| compound | space group | method | result |
|---|---|---|---|
| InCdAsS | R3m | r²SCAN+rVV10 | mh* (ab plane) 0.32 m₀; mh* (∥ c) 2.4 m₀ |
| CeSr₂Rb₃O₆ | C2/m | HSE06 hybrid DFT | calculated lowest direct bandgap 0.45 eV |
| Zn₃CoLa₄ | P4/mmm | r2SCAN meta-GGA | 5d-projected electron count per La site in the occupied bands 2.6; occupied La 5d band center relative to the Fermi level -1.62 eV; 4f-projected electron count per La site in the occupied bands 0.2; occupied La 4f band center relative to the Fermi level -0.98 eV; 3d-projected electron count per Co site in the occupied bands 7.7; occupied Co 3d band center relative to the Fermi level -1.91 eV |
| MgAgAu2 | Fm-3m | r2SCAN meta-GGA | 4d-projected electron count per Ag site in the occupied bands 9.9; occupied Ag 4d band center relative to the Fermi level -4.78 eV; 5d-projected electron count per Au site in the occupied bands 9.8; occupied Au 5d band center relative to the Fermi level -4.62 eV |